DFT results

crystal  symmetry  system  theory  remark  result
stannite-type SnHgCu2Te4  -  Mo_Hg, substitution level 1/4  r2SCAN meta-GGA  doubtful: the moment doesn't fit the electron count, so bands are partly filled on this k-mesh  net magnetic moment of the simulation cell (spin only) 1.556 μ_B; maximum spin magnetic moment on a single atom 1.113 μ_B
Co3Ca2O8  C2/m, No. 12  N_O (site 1 of 3), substitution level 1/16  r2SCAN meta-GGA  -  density of states within about 0.4 eV of the Fermi energy 0.271 states/eV per atom; spin polarisation of the electronic states near the Fermi level -91.99 %; net magnetic moment of the simulation cell (spin only) 7 μ_B; maximum spin magnetic moment on a single atom 0.901 μ_B
Co2Fe8Si  C2/m, No. 12  (001) slab, 11.9 Å thick film  r2SCAN meta-GGA  -  work function φ 3.91 eV
Y2OIBr  C2/m  -  rev-vdW-DF2  -  ΔH_f -2.36 eV per atom
Li2CaAg2P2  R-3m  -  r2SCAN meta-GGA  -  unit-cell parameter a 4.318 Å; unit-cell edge length c 22.73 Å; ρ 4.501 g/cc; mean nearest-neighbour distance 2.606 Å; minimum atomic pair distance r_min 2.511 Å
MnCu2SiS4  I-42m, No. 121  V_Mn^0, 32 atoms/cell  HSE06 hybrid DFT  -  calculated largest energy gap near the Fermi level 1.945 eV; calculated highest occupied to lowest unoccupied eigenvalue gap 0.000 eV; net magnetic moment of the simulation cell (spin only) 13 μ_B; maximum spin magnetic moment on a single atom 4.460 μ_B
Al2In3AsSb4  I-4m2, No. 119  (100) slab, 6.7 Å thick film  HSE06 hybrid DFT  -  calculated E_g 0.42 eV
Ga2S2Te  Cc  (010) surface, 13.9 Å film  r²SCAN+D4  -  CBM depth below vacuum 4.33 eV
MgAs2  I4122, No. 98  Li_Mg, substitution level 1/16  HSE06 hybrid DFT  -  calculated largest energy gap near the Fermi level 1.426 eV; calculated highest occupied to lowest unoccupied eigenvalue gap 0.000 eV
MgWSe4  P2/c  -  r2SCAN meta-GGA  -  ρ 6.126 g/cc; mean nearest-neighbour distance 2.459 Å; unit-cell parameter a 5.924 Å; unit-cell edge length b 7.593 Å; unit-cell edge length c 6.317 Å; angle between the a and c axes of the conventional cell 90.62 degrees
CaNbO4  P-1  -  MACE-MPA-0 (machine-learned potential)  -  bulk modulus 83 GPa
AgP3O8  C2/m  -  mBEEF  -  effective mass of electrons 0.60 mₑ